{"compound": "Pu2SOF2", "space_group": "P-4m2", "method": "PBEsol", "mean atomic volume [Å³ per atom]": 16.6}
{"compound": "RuCuF6", "space_group": "P-31c", "method": "SevenNet-0 (machine-learned potential)", "mean atomic volume [Å³ per atom]": 13.2}
{"compound": "In3Te2", "space_group": "R-3m", "system": "at 2 GPa", "method": "PET-MAD-S 1.6 (machine-learned potential)", "mean atomic volume [Å³ per atom]": 29.1}
{"compound": "Si3C2Sn", "space_group": "P3m1", "method": "MACE-MPA-0 (machine-learned potential)", "mean atomic volume [Å³ per atom]": 15.6}